Calculated properties

trigonal GaAlNAs in P3m1 / GGA-PBE / unit-cell edge length a: 3.617 Å / lattice parameter c: 6.025 Å
tetragonal ZrTa₄C₅ in I4/m / GGA-PBEsol / unit-cell edge length a: 7.087 Å / lattice parameter c: 4.483 Å